Relaxed structures from a DFT study of interstitial H in amorphous In-Al-Zn oxide (In:Al:Zn = 3:1:2)

They can include metastable forms and reference structures, such as a clean host or a free molecule. Learned potentials proposed many of the starting structures, and made any amorphous part.

A periodic cell (Al11HIn33O88Zn22, charge +1), relaxed in r2SCAN:
155
Lattice="12.4054 0 0 0 12.4054 0 0 0 12.4054" pbc="T T T"
O 8.415 9.523 0.005
O 5.981 5.149 0.084
O 2.513 7.235 0.119
O 5.355 9.822 0.054
O 1.805 4.519 0.276
In 3.926 5.781 0.429
In 7.882 2.134 0.605
O 3.745 0.325 0.733
O 8.337 4.233 0.655
In 10.456 4.687 0.718
O 11.764 9.334 0.745
Zn 0.87 2.839 0.935
In 6.701 8.392 0.896
Zn 10.617 1.129 1.246
In 9.909 10.316 1.186
In 5.396 11.544 1.226
O 11.419 2.881 1.292
O 12.019 6.445 1.465
In 3.101 8.909 1.494
In 3.991 2.398 1.582
O 7.696 6.621 1.712
O 4.74 7.558 1.679
O 6.189 2.542 1.826
O 0.905 11.518 1.879
O 4.204 4.446 2.054
In 6.764 4.686 2.239
O 1.99 2.001 2.26
O 9.015 1.892 2.376
O 9.934 8.456 2.505
O 10.319 11.924 2.47
O 4.035 10.529 2.586
O 6.872 11.825 2.646
In 2.658 12.27 2.62
In 12.165 8.365 2.714
O 9.992 5.345 2.768
Al 9.083 6.9 2.788
O 1.79 8.508 2.974
O 6.604 8.969 3.007
Zn 12.067 5.45 3.196
Zn 6.213 1.257 3.334
Al 5.373 7.73 3.346
O 4.29 1.136 3.383
Zn 12.083 11.6 3.37
Al 4.195 5.04 3.692
O 5.64 6.039 3.671
In 9.792 3.411 3.794
Al 6.93 10.5 3.836
In 8.925 0.334 3.883
Zn 0.972 2.327 3.874
O 12.049 3.718 3.974
O 7.778 4.234 4.103
O 2.627 5.619 4.175
O 11.68 9.886 4.215
O 12.232 6.95 4.368
O 8.584 10.701 4.371
O 0.238 0.631 4.51
O 8.741 7.299 4.5
Zn 2.174 7.47 4.557
O 2.441 11.527 4.58
O 4.312 8.203 4.688
In 9.767 9.114 4.824
O 7.241 1.155 4.878
O 4.618 3.821 4.897
In 3.961 10.271 5.007
O 10 1.699 5.053
Zn 4.015 1.943 5.104
O 5.948 10.684 5.261
O 2.14 2.401 5.519
Zn 6.463 3.806 5.556
O 10.086 4.357 5.839
In 8.538 5.714 5.756
Zn 12.022 3.891 5.91
Zn 11.386 0.777 6.019
In 2.673 4.561 6.004
Zn 0.057 9.832 6.022
In 1.683 0.186 6.123
O 1.436 8.416 6.202
Zn 5.236 7.123 6.266
O 6.547 5.688 6.417
In 12.169 6.968 6.459
O 10.807 8.557 6.577
O 4.973 1.679 6.79
O 0.777 5.157 6.792
O 3.622 6.277 6.836
O 12.201 11.552 6.844
In 7.008 1.02 6.913
O 11.921 2.378 7.135
Zn 6.54 10.154 7.054
O 3.319 10.764 7.095
In 9.7 2.7 7.223
O 7.586 3.172 7.158
O 8.448 9.754 7.193
O 9.063 0.627 7.374
O 5.253 8.695 7.537
O 3.068 3.639 7.848
In 2.795 8.783 7.815
O 8.876 6.216 7.85
Zn 9.25 8.136 7.893
Zn 1.342 2.569 8.046
O 1.776 0.664 8.115
O 6.247 11.846 8.14
Al 4.426 2.579 8.196
In 9.545 11.214 8.221
In 7.105 5.148 8.438
Zn 4.151 12.051 8.365
O 11.63 6.688 8.557
In 3.881 5.59 8.797
O 5.453 3.853 8.911
Zn 0.797 5.601 8.866
O 2.251 6.933 9.043
In 0.403 11.639 8.996
O 1.241 9.49 9.113
O 10.036 3.487 9.152
O 5.719 6.565 9.184
Al 5.621 8.292 9.246
O 11.105 10.405 9.286
O 4.067 1.394 9.392
Zn 11.687 8.551 9.429
O 1.158 3.876 9.639
O 11.334 0.789 9.775
In 10.068 5.782 9.833
O 6.927 9.38 9.834
O 9.55 8.049 9.87
O 4.093 8.748 10.045
O 8.744 11.808 10.102
In 6.697 11.494 10.202
In 11.803 2.75 10.362
Zn 8.616 3.016 10.361
O 8.045 4.979 10.39
O 4.515 11.497 10.397
In 1.965 8.208 10.707
O 3.591 4.943 10.778
O 1.423 11.876 10.805
Al 10.093 0.217 10.898
Al 8.208 8.611 10.86
In 5.439 3.703 11.02
In 3.029 0.759 11.118
O 6.95 2.332 11.072
O 0.023 7.487 11.067
Al 2.27 3.69 11.169
O 11.358 4.616 11.215
Al 4.115 10.036 11.23
O 1.262 2.172 11.482
O 7.141 7.374 11.53
H 6.392 0.902 11.723
O 9.57 1.729 11.716
O 3.775 2.703 11.874
Al 7.787 5.781 12.085
O 9.59 6.412 12.089
O 2.56 9.868 12.094
O 6.698 0.066 12.163
O 10.863 11.832 12.286
Zn 0.805 6.107 12.39
Zn 10.997 7.672 12.384
In 0.494 10.99 12.371

A periodic cell (Al11HIn33O88Zn22, charge +1), relaxed in HSE06:
155
Lattice="12.4054 0 0 0 12.4054 0 0 0 12.4054" pbc="T T T"
Zn 0.839 6.132 0.03
O 8.43 9.502 0.019
O 5.362 9.813 0.048
O 5.976 5.143 0.085
O 2.545 7.233 0.113
O 1.797 4.516 0.259
In 3.939 5.776 0.426
In 7.866 2.155 0.625
O 3.754 0.339 0.731
O 8.336 4.237 0.655
In 10.45 4.681 0.705
O 11.771 9.343 0.755
Zn 0.874 2.831 0.915
In 6.702 8.387 0.9
Zn 10.589 1.146 1.231
In 9.922 10.315 1.171
In 5.389 11.541 1.198
O 11.42 2.889 1.261
O 12.012 6.448 1.47
In 3.115 8.918 1.491
In 3.986 2.41 1.584
O 7.692 6.617 1.72
O 4.741 7.565 1.675
O 6.186 2.57 1.839
O 0.937 11.526 1.882
O 4.174 4.455 2.052
In 6.769 4.698 2.247
O 1.988 2 2.254
O 9.002 1.893 2.383
O 9.942 8.439 2.502
O 10.308 11.922 2.451
O 4.029 10.539 2.56
O 6.846 11.819 2.629
In 2.685 12.275 2.628
In 12.17 8.357 2.709
O 9.986 5.323 2.756
Al 9.09 6.882 2.78
O 1.788 8.496 2.944
O 6.6 8.965 3
Zn 12.037 5.446 3.209
Zn 6.207 1.249 3.331
Al 5.363 7.736 3.341
Zn 12.079 11.602 3.343
O 4.287 1.179 3.373
Al 4.185 5.045 3.69
O 5.627 6.043 3.659
In 9.771 3.403 3.808
Al 6.923 10.5 3.819
In 8.919 0.321 3.872
Zn 0.967 2.328 3.869
O 12.024 3.706 3.975
O 7.772 4.24 4.103
O 2.63 5.626 4.196
O 11.681 9.884 4.194
O 8.584 10.683 4.34
O 12.235 6.952 4.364
O 0.239 0.619 4.507
O 8.76 7.276 4.493
Zn 2.167 7.483 4.545
O 2.551 11.61 4.619
O 4.306 8.216 4.683
In 9.771 9.099 4.77
O 7.236 1.1 4.874
O 4.606 3.837 4.902
O 9.985 1.683 5.037
Zn 4 1.959 5.111
In 3.98 10.269 5.062
O 5.963 10.669 5.255
O 2.123 2.421 5.529
Zn 6.452 3.831 5.562
O 10.063 4.343 5.843
In 8.54 5.716 5.764
Zn 12.008 3.887 5.912
Zn 11.373 0.783 6.014
In 2.678 4.579 6.016
Zn 0.013 9.828 6.024
In 1.65 0.206 6.112
O 1.417 8.414 6.211
Zn 5.237 7.128 6.28
O 6.56 5.69 6.424
In 12.168 6.972 6.451
O 10.791 8.539 6.531
O 4.977 1.687 6.796
O 0.77 5.164 6.779
O 12.213 11.556 6.838
In 7.009 1.029 6.906
O 3.629 6.277 6.86
O 11.906 2.376 7.134
Zn 6.571 10.159 7.053
O 3.349 10.692 7.127
In 9.687 2.7 7.23
O 7.579 3.166 7.152
O 8.472 9.779 7.227
O 9.059 0.64 7.383
O 5.334 8.681 7.531
In 2.75 8.768 7.836
O 3.08 3.648 7.85
O 8.864 6.219 7.853
Zn 9.265 8.144 7.895
Zn 1.354 2.567 8.03
O 1.761 0.652 8.098
O 6.264 11.859 8.145
Al 4.427 2.577 8.205
In 9.538 11.239 8.238
In 7.099 5.153 8.444
Zn 4.169 12.029 8.377
O 11.619 6.697 8.548
In 3.885 5.592 8.811
O 5.459 3.845 8.929
Zn 0.791 5.611 8.858
In 0.4 11.651 9.006
O 10.019 3.47 9.148
O 2.256 6.936 9.053
O 1.232 9.485 9.141
O 5.715 6.56 9.193
Al 5.634 8.289 9.239
O 11.111 10.419 9.255
O 4.043 1.388 9.388
Zn 11.695 8.558 9.447
O 1.148 3.879 9.628
O 11.335 0.804 9.801
In 10.055 5.784 9.825
O 9.555 8.044 9.88
O 6.932 9.372 9.858
O 4.097 8.75 10.021
O 8.747 11.814 10.109
In 6.704 11.478 10.199
In 11.805 2.763 10.344
Zn 8.619 3.018 10.389
O 8.049 4.983 10.385
O 4.522 11.489 10.395
In 1.974 8.206 10.717
O 3.591 4.937 10.777
O 1.424 11.873 10.815
Al 10.093 0.217 10.91
Al 8.214 8.597 10.874
In 5.433 3.696 11.029
In 3.029 0.761 11.123
O 6.944 2.34 11.107
O 0.042 7.487 11.08
Al 2.268 3.691 11.161
O 11.308 4.602 11.19
Al 4.127 10.025 11.219
O 1.269 2.174 11.459
O 7.143 7.368 11.544
H 6.428 0.905 11.707
O 9.543 1.703 11.751
O 3.774 2.706 11.879
O 6.689 0.05 12.134
Al 7.791 5.777 12.086
O 9.587 6.409 12.1
O 2.575 9.853 12.086
O 10.876 11.817 12.277
Zn 11.009 7.659 12.391
In 0.503 11.001 12.386

A periodic cell (Al11In33O88Zn22), relaxed in r2SCAN:
154
Lattice="12.4054 0 0 0 12.4054 0 0 0 12.4054" pbc="T T T"
O 5.958 5.106 0.014
Zn 10.98 7.636 0.003
O 8.423 9.473 0.018
O 2.547 7.24 0.101
O 5.268 9.777 0.14
O 1.792 4.525 0.262
In 3.934 5.754 0.4
In 7.718 1.891 0.47
O 8.259 4.133 0.558
In 10.354 4.564 0.65
O 11.758 9.344 0.72
O 3.768 0.309 0.768
Zn 0.849 2.842 0.925
In 6.703 8.377 0.892
In 9.905 10.328 1.145
Zn 10.537 1.139 1.222
O 11.403 2.865 1.335
In 5.478 11.556 1.252
O 12.059 6.519 1.476
In 3.186 8.925 1.477
In 3.976 2.386 1.597
O 7.692 6.574 1.665
O 4.769 7.522 1.695
O 6.15 2.509 1.816
O 0.913 11.518 1.873
O 4.2 4.441 2.044
O 1.975 1.997 2.246
In 6.79 4.608 2.183
O 8.934 1.863 2.306
O 9.941 8.433 2.47
O 10.291 11.908 2.459
O 4.089 10.542 2.625
In 2.671 12.247 2.627
O 9.989 5.3 2.682
Al 9.091 6.864 2.726
In 12.232 8.383 2.673
O 6.869 11.831 2.8
O 1.857 8.514 2.956
O 6.635 8.95 3.031
Zn 12.032 5.466 3.158
Zn 12.064 11.637 3.338
O 4.255 1.137 3.426
Zn 6.176 1.27 3.37
Al 5.412 7.697 3.357
In 9.794 3.363 3.737
Al 4.224 5.037 3.682
O 5.682 6.007 3.658
In 8.852 0.32 3.842
Zn 0.975 2.341 3.866
Al 6.953 10.458 3.916
O 12.053 3.738 3.954
O 7.797 4.217 4.065
O 2.663 5.643 4.17
O 11.722 9.892 4.163
O 12.196 6.968 4.348
O 8.763 7.255 4.442
O 8.612 10.675 4.432
O 0.265 0.635 4.495
Zn 2.238 7.502 4.553
O 2.415 11.472 4.577
O 4.351 8.2 4.696
In 9.823 9.064 4.709
O 7.225 1.253 4.909
O 4.63 3.821 4.898
O 10 1.655 4.988
In 3.991 10.283 4.997
Zn 3.996 1.962 5.133
O 5.97 10.667 5.338
O 2.123 2.433 5.521
Zn 6.49 3.793 5.52
In 8.543 5.701 5.726
O 10.074 4.326 5.797
Zn 12.016 3.916 5.885
Zn 11.388 0.775 5.984
In 2.673 4.593 5.995
Zn 0.065 9.852 5.982
In 1.703 0.171 6.119
O 1.457 8.439 6.191
Zn 5.248 7.154 6.3
O 6.553 5.706 6.394
In 12.177 7.004 6.44
O 10.789 8.58 6.53
O 4.938 1.664 6.817
O 0.767 5.184 6.776
O 3.631 6.291 6.838
O 12.228 11.561 6.822
In 7 1.055 6.942
O 11.911 2.388 7.099
O 3.328 10.831 7.103
In 9.702 2.705 7.208
O 7.587 3.2 7.155
Zn 6.509 10.216 7.18
O 8.393 9.767 7.281
O 9.062 0.646 7.37
O 5.198 8.739 7.565
O 3.047 3.665 7.832
O 8.888 6.226 7.814
In 2.808 8.836 7.823
Zn 9.244 8.147 7.868
Zn 1.333 2.587 8.005
O 1.777 0.689 8.104
Al 4.401 2.613 8.193
In 9.498 11.227 8.249
O 6.253 11.938 8.238
In 7.098 5.182 8.418
Zn 4.167 12.114 8.385
O 11.628 6.721 8.546
In 3.89 5.623 8.805
O 5.435 3.897 8.878
Zn 0.799 5.628 8.854
O 2.252 6.958 9.044
In 0.404 11.655 8.982
O 10.054 3.514 9.127
O 1.239 9.512 9.11
O 5.724 6.626 9.159
Al 5.613 8.358 9.28
O 11.101 10.422 9.267
O 4.047 1.461 9.422
Zn 11.663 8.572 9.442
O 1.146 3.892 9.619
O 11.352 0.803 9.745
In 10.063 5.804 9.822
O 9.514 8.064 9.862
O 6.866 9.486 9.889
O 4.067 8.801 10.054
O 8.763 11.855 10.119
In 11.806 2.763 10.324
Zn 8.624 3.034 10.339
O 8.046 4.995 10.346
In 6.696 11.829 10.37
O 4.513 11.57 10.474
In 1.959 8.229 10.711
O 3.587 4.913 10.754
Al 8.156 8.661 10.831
O 1.423 11.894 10.797
Al 10.123 0.25 10.888
O 6.962 2.228 10.863
In 5.441 3.601 10.982
O 0.012 7.496 11.068
In 3.034 0.762 11.154
Al 2.257 3.693 11.155
O 11.358 4.611 11.21
Al 4.117 10.077 11.252
O 1.245 2.184 11.474
O 7.126 7.378 11.505
O 9.596 1.762 11.697
O 3.756 2.702 11.895
Al 7.755 5.763 12.044
O 9.577 6.365 12.082
O 2.542 9.885 12.101
O 10.878 11.851 12.272
Zn 0.811 6.124 12.4
In 0.504 10.994 12.364
O 6.914 12.359 12.393

A periodic cell (Al11HIn33O88Zn22, net moment 1 μB), relaxed in r2SCAN:
155
Lattice="12.4054 0 0 0 12.4054 0 0 0 12.4054" pbc="T T T"
Zn 10.962 7.67 0
O 8.445 9.502 0.047
In 0.462 11.041 0.003
O 2.482 7.267 0.142
O 5.387 9.838 0.104
O 5.974 5.219 0.162
O 1.787 4.529 0.264
In 3.887 5.811 0.455
In 7.734 2.012 0.623
O 8.277 4.159 0.645
In 10.399 4.593 0.676
O 11.732 9.381 0.742
O 3.746 0.336 0.784
Zn 0.878 2.835 0.947
In 6.725 8.386 0.898
O 11.409 2.832 1.239
In 9.89 10.345 1.237
In 5.495 11.631 1.166
Zn 10.591 1.109 1.328
O 12.035 6.514 1.463
In 3.146 8.966 1.498
In 3.982 2.393 1.637
O 7.745 6.613 1.701
O 4.744 7.575 1.685
O 0.901 11.535 1.916
O 6.148 2.579 1.969
O 4.1 4.454 2.052
O 1.975 1.995 2.293
In 6.803 4.683 2.266
O 8.983 1.88 2.366
O 9.949 8.451 2.519
O 4.109 10.564 2.6
O 10.326 11.917 2.553
In 2.69 12.243 2.641
O 10.01 5.318 2.717
In 12.181 8.389 2.705
O 6.868 11.87 2.716
Al 9.116 6.888 2.794
O 1.807 8.577 2.971
O 6.635 8.955 3.016
Zn 12.083 5.459 3.145
Al 5.387 7.731 3.347
Zn 12.101 11.599 3.434
O 4.244 1.153 3.488
Zn 6.164 1.248 3.476
O 5.652 6.029 3.632
Al 4.185 5.06 3.675
In 9.808 3.424 3.787
Al 6.924 10.495 3.846
In 8.894 0.356 3.929
Zn 1.003 2.302 3.936
O 12.089 3.721 3.921
O 7.801 4.244 4.137
O 2.651 5.68 4.212
O 11.679 9.871 4.245
O 12.275 6.94 4.351
O 8.582 10.695 4.369
O 8.777 7.259 4.511
Zn 2.12 7.51 4.545
O 0.234 0.63 4.591
O 2.399 11.463 4.58
O 4.334 8.197 4.693
In 9.75 9.108 4.846
O 4.593 3.871 4.91
O 7.251 1.173 4.99
O 10.026 1.745 5.03
In 3.974 10.268 5.005
Zn 3.988 1.994 5.196
O 5.956 10.652 5.277
O 2.123 2.459 5.632
Zn 6.444 3.778 5.568
O 10.176 4.442 5.816
In 8.519 5.68 5.784
Zn 12.095 3.87 5.856
In 2.726 4.668 6.05
Zn 11.322 0.743 6.089
Zn 0.035 9.791 6.064
In 1.671 0.101 6.157
O 1.408 8.385 6.226
Zn 5.245 7.164 6.287
O 6.51 5.701 6.429
In 12.13 6.917 6.448
O 10.796 8.517 6.585
O 5.098 1.859 6.804
O 0.798 5.149 6.809
O 3.594 6.423 6.937
O 12.195 11.514 6.876
In 7.116 1.101 7.075
O 11.938 2.391 7.12
O 7.7 3.313 7.114
Zn 6.56 10.18 7.095
O 3.297 10.761 7.097
In 9.778 2.784 7.212
O 8.476 9.756 7.176
O 9.237 0.614 7.316
O 5.262 8.72 7.55
In 2.808 8.719 7.81
O 3.156 3.749 7.885
O 8.86 6.22 7.881
Zn 9.237 8.137 7.919
Zn 1.392 2.592 7.964
O 1.741 0.675 8.12
O 6.23 11.849 8.117
Al 4.439 2.614 8.235
In 9.549 11.194 8.261
Zn 4.173 11.995 8.383
In 7.096 5.158 8.455
O 11.628 6.675 8.571
Zn 0.795 5.598 8.893
In 3.884 5.647 8.889
O 5.553 3.756 9.048
In 0.407 11.634 9.021
O 10.141 3.578 9.141
O 2.227 6.922 9.149
O 1.278 9.499 9.104
O 5.732 6.589 9.2
H 6.571 2.297 9.327
Al 5.657 8.34 9.261
O 11.132 10.392 9.31
O 4.032 1.372 9.352
O 7.306 1.666 9.427
Zn 11.68 8.539 9.448
O 1.216 3.861 9.621
O 11.32 0.816 9.828
In 10.076 5.771 9.848
O 6.915 9.453 9.833
O 9.541 8.068 9.89
O 4.114 8.761 10.059
Zn 8.643 2.946 10.243
O 8.789 11.712 10.157
In 6.715 11.984 10.231
In 11.869 2.769 10.342
O 8.001 4.854 10.418
O 4.543 11.555 10.447
In 1.96 8.28 10.749
O 3.65 4.918 10.831
Al 8.181 8.704 10.838
O 1.401 11.889 10.837
Al 10.055 0.258 10.928
In 3.053 0.74 11.143
O 0.001 7.539 11.086
Al 2.3 3.682 11.183
In 5.512 3.667 11.184
O 11.445 4.632 11.244
Al 4.201 10.053 11.236
O 1.286 2.171 11.493
O 7.185 7.385 11.517
O 9.373 1.765 11.637
O 3.774 2.675 11.904
Al 7.78 5.775 12.093
O 9.595 6.337 12.058
O 2.621 9.916 12.096
O 6.724 0.313 12.235
Zn 0.758 6.098 12.345
O 10.821 11.937 12.358

A periodic cell (Al11HIn33O88Zn22, net moment 1 μB), relaxed in HSE06:
155
Lattice="12.4054 0 0 0 12.4054 0 0 0 12.4054" pbc="T T T"
Zn 10.971 7.649 0.022
In 0.45 11.068 0.028
O 2.533 7.271 0.127
O 8.469 9.484 0.054
O 5.415 9.841 0.086
O 1.749 4.525 0.224
O 5.974 5.203 0.167
In 3.911 5.802 0.447
In 7.7 2.004 0.64
O 8.265 4.14 0.638
In 10.38 4.54 0.631
O 3.753 0.351 0.809
O 11.734 9.405 0.757
Zn 0.871 2.828 0.932
In 6.738 8.383 0.886
In 5.49 11.625 1.149
In 9.899 10.35 1.229
Zn 10.556 1.119 1.316
O 11.402 2.833 1.254
O 12.057 6.551 1.483
In 3.178 8.966 1.488
In 3.959 2.405 1.662
O 7.749 6.598 1.691
O 4.768 7.582 1.67
O 0.916 11.571 1.919
O 6.121 2.59 1.994
O 4.028 4.466 2.053
O 1.962 2.007 2.307
In 6.831 4.671 2.264
O 8.958 1.871 2.37
O 9.956 8.425 2.51
O 10.322 11.914 2.549
O 4.128 10.566 2.57
O 10.021 5.283 2.679
In 12.193 8.398 2.692
O 6.843 11.875 2.712
In 2.706 12.246 2.656
Al 9.131 6.85 2.765
O 1.815 8.577 2.932
O 6.658 8.95 2.995
Zn 12.052 5.457 3.149
Al 5.424 7.711 3.324
Zn 12.107 11.623 3.432
O 4.196 1.187 3.546
Zn 6.117 1.229 3.505
O 5.67 6.004 3.584
Al 4.187 5.069 3.67
In 9.82 3.402 3.791
Al 6.928 10.493 3.825
In 8.879 0.346 3.927
O 12.079 3.714 3.934
Zn 1.039 2.32 3.986
O 7.825 4.242 4.127
O 2.695 5.735 4.247
O 11.668 9.872 4.214
O 8.586 10.677 4.342
O 12.284 6.944 4.351
O 8.787 7.215 4.479
Zn 2.043 7.524 4.523
O 2.45 11.37 4.549
O 0.369 0.592 4.633
O 4.403 8.184 4.679
In 9.744 9.072 4.752
O 4.602 3.902 4.916
O 7.248 1.16 4.993
O 10.066 1.692 4.995
In 4.033 10.222 4.984
Zn 3.918 2.068 5.246
O 5.982 10.659 5.266
Zn 6.45 3.803 5.549
O 2.092 2.674 5.696
O 10.15 4.407 5.812
In 8.52 5.673 5.784
Zn 12.092 3.887 5.871
Zn 11.426 0.784 6.065
In 2.74 4.777 6.087
Zn 12.328 9.748 6.071
O 1.35 8.388 6.228
In 1.703 12.215 6.205
Zn 5.264 7.19 6.305
O 6.511 5.707 6.429
In 12.103 6.917 6.455
O 10.734 8.474 6.52
O 5.054 1.849 6.836
O 0.787 5.188 6.814
O 12.165 11.477 6.883
O 3.562 6.573 6.998
In 7.082 1.119 7.074
O 11.913 2.402 7.128
O 7.68 3.31 7.098
Zn 6.59 10.21 7.1
O 3.289 10.721 7.083
In 9.753 2.752 7.198
O 8.492 9.8 7.227
O 9.18 0.639 7.339
O 5.336 8.742 7.54
Zn 1.442 2.561 7.819
In 2.767 8.665 7.794
O 3.252 3.863 7.896
O 8.838 6.223 7.866
Zn 9.215 8.15 7.921
O 1.722 0.627 8.06
O 6.21 11.874 8.13
Al 4.448 2.644 8.269
In 9.549 11.238 8.277
Zn 4.173 12.012 8.392
In 7.09 5.152 8.456
O 11.606 6.673 8.58
Zn 0.775 5.583 8.902
In 3.875 5.695 8.935
In 0.394 11.626 9.047
O 10.118 3.551 9.106
O 5.61 3.715 9.1
O 1.291 9.498 9.101
O 5.731 6.593 9.187
O 2.196 6.902 9.209
Al 5.673 8.351 9.243
H 6.586 2.325 9.341
O 11.127 10.391 9.293
O 3.947 1.403 9.353
O 7.298 1.67 9.445
Zn 11.654 8.529 9.492
O 1.232 3.817 9.564
O 11.315 0.809 9.837
In 10.055 5.75 9.833
O 9.541 8.052 9.896
O 6.924 9.44 9.852
O 4.124 8.772 10.029
O 8.785 11.728 10.169
In 6.721 12.024 10.233
In 11.887 2.767 10.26
Zn 8.65 2.938 10.25
O 8.031 4.87 10.408
O 4.546 11.578 10.454
O 3.66 4.896 10.842
In 1.968 8.31 10.754
Al 8.187 8.69 10.844
Al 10.048 0.27 10.941
O 1.397 11.876 10.856
O 0.021 7.57 11.118
In 3.038 0.745 11.166
In 5.501 3.632 11.218
Al 2.289 3.67 11.166
O 11.389 4.583 11.19
Al 4.229 10.053 11.216
O 1.273 2.165 11.475
O 7.195 7.374 11.526
O 9.353 1.754 11.668
O 3.753 2.671 11.929
Al 7.788 5.766 12.096
O 9.605 6.315 12.077
O 2.659 9.908 12.091
O 6.717 0.312 12.242
Zn 0.817 6.155 12.403
O 10.82 11.938 12.358

A periodic cell (Al11HIn33O88Zn22, charge -1), relaxed in r2SCAN:
155
Lattice="12.4054 0 0 0 12.4054 0 0 0 12.4054" pbc="T T T"
O 8.46 9.469 0.026
O 5.966 5.198 0.111
O 2.496 7.268 0.124
O 5.4 9.825 0.106
O 1.76 4.529 0.271
In 3.909 5.816 0.434
In 7.765 2.017 0.623
O 8.278 4.179 0.659
In 10.388 4.597 0.666
O 11.721 9.385 0.729
O 3.774 0.34 0.763
Zn 0.87 2.833 0.944
In 6.744 8.375 0.891
O 11.398 2.828 1.23
In 9.874 10.344 1.231
In 5.521 11.622 1.164
Zn 10.592 1.098 1.337
O 12.037 6.525 1.454
In 3.146 8.963 1.485
In 4.009 2.39 1.613
O 7.729 6.623 1.74
O 4.744 7.571 1.671
O 0.897 11.54 1.913
O 6.17 2.583 1.972
O 4.109 4.454 2.026
In 6.804 4.69 2.249
O 1.988 1.982 2.265
O 8.993 1.881 2.377
O 9.944 8.456 2.508
O 4.104 10.561 2.587
O 10.316 11.912 2.559
In 2.703 12.245 2.615
O 10.026 5.334 2.712
In 12.164 8.39 2.702
O 6.862 11.877 2.74
Al 9.117 6.898 2.805
O 1.798 8.569 2.954
O 6.628 8.961 3.009
Zn 12.106 5.458 3.129
Al 5.382 7.732 3.332
Zn 12.097 11.581 3.437
O 4.273 1.144 3.453
Zn 6.197 1.269 3.494
O 5.635 6.029 3.623
Al 4.175 5.052 3.653
In 9.819 3.448 3.768
Zn 0.985 2.255 3.898
O 12.111 3.713 3.89
Al 6.925 10.494 3.852
In 8.901 0.37 3.963
O 7.809 4.255 4.12
O 2.629 5.644 4.182
O 12.293 6.934 4.342
O 11.668 9.857 4.256
O 8.586 10.699 4.364
O 8.801 7.263 4.526
Zn 2.115 7.482 4.528
O 0.177 0.62 4.6
O 2.408 11.503 4.566
O 4.306 8.196 4.663
O 4.598 3.849 4.867
In 9.735 9.121 4.904
O 7.256 1.161 5.038
O 10.032 1.796 5.028
In 3.962 10.275 4.993
Zn 4.02 1.961 5.173
O 5.949 10.605 5.277
O 2.14 2.398 5.552
Zn 6.436 3.797 5.551
Zn 12.128 3.829 5.828
O 10.232 4.488 5.797
In 8.528 5.665 5.785
In 2.717 4.589 6.015
Zn 11.269 0.699 6.129
Zn 0.051 9.767 6.069
In 1.655 0.131 6.151
O 1.426 8.366 6.219
Zn 5.212 7.152 6.25
O 6.514 5.735 6.398
In 12.124 6.881 6.436
O 10.821 8.5 6.604
O 5.118 1.887 6.778
O 0.805 5.126 6.792
O 3.606 6.315 6.873
O 12.232 11.49 6.87
O 11.958 2.376 7.112
O 7.752 3.416 7.055
O 8.491 9.733 7.122
Zn 6.554 10.161 7.106
O 3.283 10.794 7.079
O 9.333 0.573 7.246
In 7.131 1.156 7.161
In 9.802 2.808 7.176
O 5.179 8.709 7.519
In 2.812 8.762 7.799
O 3.1 3.655 7.854
O 8.867 6.225 7.874
Zn 9.235 8.135 7.935
Zn 1.382 2.574 8.029
O 1.735 0.664 8.135
O 6.212 11.813 8.095
Al 4.478 2.612 8.227
In 9.507 11.179 8.279
In 7.09 5.174 8.43
Zn 4.195 11.998 8.379
O 11.638 6.648 8.568
In 3.885 5.614 8.834
Zn 0.822 5.6 8.873
O 5.435 3.917 8.967
In 0.394 11.624 9.016
O 10.119 3.556 9.125
O 2.256 6.942 9.1
O 1.28 9.506 9.102
O 7.249 1.661 9.248
O 5.715 6.596 9.18
Al 5.641 8.33 9.222
O 11.12 10.37 9.284
O 4.042 1.386 9.352
Zn 11.679 8.518 9.437
O 1.188 3.871 9.64
O 6.974 9.345 9.714
O 11.319 0.795 9.827
In 10.061 5.73 9.83
O 9.571 8.038 9.897
O 4.125 8.796 10.05
Zn 8.508 2.847 10.083
O 8.774 11.692 10.17
In 6.719 12.248 10.195
In 11.818 2.76 10.354
O 7.995 4.848 10.384
O 4.567 11.592 10.464
In 1.988 8.284 10.728
O 3.597 4.947 10.815
Al 8.18 8.672 10.81
O 1.396 11.886 10.837
Al 10.035 0.263 10.923
In 3.046 0.75 11.129
In 5.45 3.712 11.063
O 0.026 7.548 11.083
Al 2.27 3.688 11.188
O 11.425 4.628 11.237
Al 4.23 10.079 11.233
H 6.725 2.58 11.44
O 1.266 2.166 11.489
O 7.185 7.366 11.518
O 9.371 1.791 11.585
O 3.761 2.699 11.884
Al 7.771 5.741 12.045
O 9.585 6.332 12.055
O 2.64 9.923 12.086
O 6.815 0.248 12.289
Zn 0.77 6.118 12.346
Zn 10.952 7.671 12.375
In 0.451 11.042 12.404
O 10.807 11.946 12.36
